Simulation summary

clean β2(2×4)-reconstructed GaAs(001), reaction GaCl3(g) → GaCl2* + Cl* (dissociative adsorption) at the two atoms of one dimer (bare As and bare As), first-layer dimer, supercell area 2.55 nm²
functional: transition-state theory on rev-vdW-DF2//r²SCAN+rVV10
remark: r2SCAN+rVV10 missed its lab check on barriers
log10 of the reaction rate per free site in s⁻¹ from the gas at 1 Torr and 400 °C: -3.6
log10 of the reaction rate per free site in s⁻¹ from the gas at 1 Torr and 550 °C: -2.5
log10 of the reaction rate per free site in s⁻¹ from the gas at 1 Torr and 700 °C: -1.7
log10 of the surface reaction rate constant in s⁻¹, starting from the adsorbed state, at 400 °C: -2.1
log10 of the surface reaction rate constant in s⁻¹, starting from the adsorbed state, at 550 °C: 0.8
log10 of the surface reaction rate constant in s⁻¹, starting from the adsorbed state, at 700 °C: 2.8

solid Hf2(C6H18N4Si)2(NMe2)4 (C6H18N4Si has SMILES CN(C)[Si]([N-2])(N(C)C)N(C)C), 2 formula units per primitive cell of the P21/c molecular crystal
functional: rev-vdW-DF2
d$_{avg}$(Hf–N): 2.160 Å
mean bridged Hf-Hf distance: 3.191 Å
intermolecular d$_{min}$(C···H): 2.74 Å
smallest intermolecular H–H separation: 2.22 Å
intermolecular d$_{min}$(N···H): 2.79 Å